DFT results

Crystal & Symmetry & System & Method & Remark & Isotropic hyperfine coupling constant of ⁶⁷Zn [MHz] & ⁶⁷Zn anisotropic hyperfine constant b (A∥ = a + 2b) [MHz] \\
\hline
wurtzite ZnO & P6$_{3}$mc & Cu$_{\mathrm{Zn}}$-Va$_{\mathrm{O}}$ complex, charge 0, spin 1/2, about Cs symmetry, nucleus: Zn with 3 O at 2.01 Å, 3.03 Å from the atom with the most spin, mean of 2 alike & PBEsol on HSE06 geometries & this charge is never the stable one; not a gapped ground state in this method; the isotropic part lacks core polarization & 35.9 & -0.98 \\
β-Ga2O3 & C2/m & Fe on Ga's site next to Zn on Ga's site, charge 0, spin 2, on the Ga site with 4 O at a mean 1.84 Å and the Ga site with 6 O at a mean 2.00 Å, about C1 symmetry, nucleus: Zn with 4 O at 1.90 to 2.03 Å, part of the defect, 3.37 Å from the atom with the most spin & r2SCAN on HSE06 geometries & the isotropic part lacks core polarization & 1.12 & 0.38 \\